Within r²SCAN+rVV10, the reaction SiH2Cl* → SiH2* + Cl* (decomposition of an adsorbed fragment; the group's Cl moves to a surface Si atom that is two bonds from its site, and its Si atom bonds to a surface Si atom that is bonded to its site) at neighbouring atoms of two dimers in one row (Si-SiH2Cl and Si-Cl) on Si(001)-(2×1), bare except at the reaction site (surface supercell of 2.36 nm²) (remark: not checked against measurements; its electronic state is in doubt) is found to have a reaction energy of -0.80 eV.

the elementary step *HCHO → *CH<sub>2</sub> + *O on the Ni/Si-terminated (010) facet of NiSi in the cell setting with b < a < c was studied in r²SCAN+rVV10//rev-vdW-DF2 (remark: not checked against measurements), where its reaction energy (each species adsorbed separately) equals -1.06 eV.

Within optB88-vdW//rev-vdW-DF2, the reaction Mo(CH2CHCH2)Cp(CO)2* → Mo(cyclo[CCHCHCHCH])(CH2CHCH2)(CO)2* + H* on Mo(111) (remark: this method puts whole depositions too far uphill) is found to have a reaction energy (each species adsorbed separately) of -1.10 eV.

Within rev-vdW-DF2, the reaction C2H5* + O* → CH3CH* + OH* on Ru(10-15) (remark: not checked against measurements) is found to have a reaction energy (each species adsorbed separately) of 0.17 eV.

Within rev-vdW-DF2, the bond scission of adsorbed CHCCHO that gives CHCCH* and O* on copper (111) (remark: not checked against measurements) is found to have a reaction energy (each species adsorbed separately) of 0.74 eV.

Within r²SCAN+rVV10//rev-vdW-DF2, the reaction of adsorbed HI with adsorbed O to give adsorbed OH and adsorbed I on the (111) surface of Al<sub>3</sub>Sc terminated by both Al and Sc (remark: not checked against measurements) is found to have a reaction energy (each species adsorbed separately) of -0.83 eV.

Within optB88-vdW//r²SCAN+rVV10, the reaction HBpin → B(pin)* + H* (HBpin = pinacolborane) on clean (100)-oriented TiN surface (supercell area of 1.16 nm²) (remark: not checked against measurements) is found to have a reaction energy (from the separated reactants to the adsorbed products) of -0.72 eV.

Within RPBE//rev-vdW-DF2, *CH<sub>2</sub>CCHCCH<sub>2</sub> → *CH<sub>2</sub>CCHCCH + *H on theta-CuAl<sub>2</sub>(001) (Al-terminated) (remark: not checked against measurements) is found to have a reaction energy (each species adsorbed separately) of 0.68 eV.

The reaction O-H* + O-HfCl3* → (O)2HfCl2* + HCl (later ligand exchange; following O-H* + HfCl4 → O-HfCl3* + HCl; the grafted Hf is bonded to one O and one OH of the surface) on α-cristobalite SiO2(101) with 4.9 single silanols per nm² (1.63 nm² cell) was studied in HSE06-D3(BJ)//r²SCAN+rVV10 (remark: not checked against measurements), where its reaction energy (to the separated products) equals 0.74 eV, its reaction energy (to the adsorbed products, before desorption) equals 0.55 eV and its desorption energy of the gaseous product equals 0.19 eV.

Within RPBE//rev-vdW-DF2, TaNI<sub>2</sub>* dissociation to TaNI* + I* over ε-TaN(10-11) with N termination (remark: this method puts whole depositions too far uphill) is found to have a reaction energy (each species adsorbed separately) of -0.15 eV.

the CH<sub>3</sub>CH(CH)NCH* fragmentation step giving CH<sub>3</sub>CHCH* + HCN* on a CoAl(110) slab with an Al/Co mixed termination was studied in optB88-vdW//rev-vdW-DF2 (remark: not checked against measurements), where its reaction energy (each species adsorbed separately) equals -0.76 eV.

The ligand transfer F* + AlCl(CH3)2 → Cl* + AlF(CH3)2, which hands Cl to a top Zn atom (originally bonded to 5 F) on ZnF<sub>2</sub>(110) (cell area 1.65 nm²) was studied in rev-vdW-DF2//r²SCAN+rVV10 (remark: not checked against measurements; the product has a lower form), where its reaction energy (from the separated reactants to the separated products) equals 0.05 eV and its desorption energy of the gaseous product equals 1.50 eV.

the bond scission of adsorbed N(CH<sub>3</sub>)<sub>3</sub> that gives CH<sub>3</sub>N(CH<sub>2</sub>)CH<sub>3</sub>* and H* on platinum (111) was studied in optB88-vdW//rev-vdW-DF2 (remark: not checked against measurements), where its reaction energy (each species adsorbed separately) equals -0.05 eV.

B2_ad → 2 B_ad on Rh(211) was studied in optB88-vdW//rev-vdW-DF2 (remark: not checked against measurements), where its reaction energy (each species adsorbed separately) equals -1.08 eV.

Within RPBE//rev-vdW-DF2, the reaction Ir(acac)* + O* → Ir* + CH3C(O)2CHC(CH3)O* on Ir(211) (acac: acetylacetonate) (remark: this method puts whole depositions too far uphill) is found to have a reaction energy (each species adsorbed separately) of 1.19 eV.

Within rev-vdW-DF2//r²SCAN+rVV10, the reaction F* + Hf(NMe2)4 → NMe2* + HfF(NMe2)3 (Hf(NMe2)4 = tetrakis(dimethylamido)hafnium) on amorphous Si<sub>3</sub>N<sub>4</sub> with 4.3 × 10¹⁴ F/cm² and 4.3 × 10¹⁴ NH/cm² (supercell area of 1.16 nm²) (remark: not checked against measurements; its edge-sharing tetrahedra may be unusually reactive; one patch of a glass that a learned potential made; the gaseous product is hardly bound there; the slab has a lower form) is found to have a reaction energy (from the separated reactants to the adsorbed products) of -0.25 eV.

Within HSE06-D3(BJ)//r²SCAN+rVV10, the reaction SiH4(g) → SiH3* + H* (dissociative adsorption) at the two atoms of one dimer (bare As and bare As) on clean GaAs(001)-c(4×4)β (the dimer is the middle one of its block, 1.28 nm² cell) (remark: not checked against measurements; other bonds change too) is found to have a reaction energy (from the separated reactants to the product) of 0.49 eV.

The reaction MoCl5 → MoCl4* + Cl* at a full inhibitor layer of 3-hexyne (bound by hexyne → C6H9* + ½ H2; 3.4 per nm²) on bare W(110) (1.48 nm² cell) was studied in r²SCAN+rVV10 (remark: not checked against measurements; the inhibitors move aside, over an unknown barrier), where its reaction energy (from the separated reactants to the adsorbed products) equals -0.31 eV.

the reaction SiClCH3* → SiCH3* + Cl* on Si-terminated C49-TiSi2(021) (axes a < c < b) was studied in r²SCAN+rVV10//rev-vdW-DF2 (remark: not checked against measurements), where its reaction energy (each species adsorbed separately) equals -0.67 eV.

the reaction CHC* → C2* + H* on Ni-terminated δ-Ni2Si(100) (axes b < a < c) was studied in optB88-vdW//rev-vdW-DF2 (remark: not checked against measurements), where its reaction energy (each species adsorbed separately) equals 0.47 eV.

SiCH₃* dissociation to CH₃* + Si* at the Si-terminated NiSi₂(111) surface was studied in rev-vdW-DF2 (remark: not checked against measurements), where its reaction energy (each species adsorbed separately) equals -0.48 eV.

The reaction Cl* + H* → HCl(g) (recombinative desorption) at the two atoms of one dimer (Ge-Cl and Ge-H) on otherwise H-covered Ge(001)-2×1 with its in-plane lattice constant strained by +1.5% (surface supercell of 2.64 nm²) was studied in rev-vdW-DF2//r²SCAN+rVV10 (remark: not checked against measurements), where its reaction energy (to the separated products) equals 1.72 eV.

Within HSE06-D3(BJ)//r²SCAN+rVV10, the reaction C5H7O2* + H2 → Hacac + H* at a full inhibitor layer of acetylacetone (enol) (bound by Hacac + OH* → C5H7O2* + H2O; 3.3 per nm²) on amorphous HfO<sub>2</sub> with 6.7 OH/nm² (supercell area of 1.19 nm²) (remark: r2SCAN+rVV10 missed its lab check on layers' densities and losses; one patch of a glass that a learned potential made) is found to have a reaction energy (from the separated reactants to the separated products) of 2.35 eV.

CpTiCl3* + Al(CH<sub>3</sub>)<sub>2</sub>Cl* → CpTiCl2* + Al(CH<sub>3</sub>)<sub>2</sub>Cl<sub>2</sub>* on the Al-terminated γ-TiAl(110) surface was studied in rev-vdW-DF2 (remark: this method puts whole depositions too far uphill), where its reaction energy (each species adsorbed separately) equals -0.83 eV.

The ligand transfer F* + AlCl(CH3)2 → Cl* + AlF(CH3)2, which hands Cl to a top In atom (originally bonded to 6 F) on InF<sub>3</sub>(01-12) (cell area 1.17 nm²) was studied in HSE06-D3(BJ)//r²SCAN+rVV10 (remark: not checked against measurements; other bonds change too), where its reaction energy (from the separated reactants to the separated products) equals -0.27 eV, its reaction energy (from the separated reactants to the adsorbed products, before desorption) equals -2.86 eV and its desorption energy of the gaseous product equals 2.59 eV.

the reaction SiN(C(CH3)(NCH3))(CH3)* → Me-amd* + Si* on Co/Si-terminated CoSi(100) (Me-amd: N,N'-dimethylacetamidinate) was studied in rev-vdW-DF2 (remark: not checked against measurements), where its reaction energy (each species adsorbed separately) equals -0.48 eV.

Within HSE06-D3(BJ)//r²SCAN+rVV10, the reaction N-H* + MoOF4 → N-MoOF3* + HF on NH<sub>2</sub>/NH<sub>3</sub>-terminated AlN(0001), with NH<sub>2</sub> on 3/4 and NH<sub>3</sub> on 1/4 of the topmost Al atoms (supercell area of 1.00 nm²) (remark: not checked against measurements; other bonds change too; the polar slab has an unscreened field) is found to have a reaction energy (from the separated reactants to the adsorbed products) of -1.62 eV, a reaction energy (from the separated reactants to the separated products) of -0.98 eV and a desorption energy of the gaseous product of 0.64 eV.